DFT results

PET-OMat-S+D3(BJ) (machine-learned potential) run on monoclinic W₃Se₄STe in Cm finished: formation energy from the elements = -0.53 eV atom⁻¹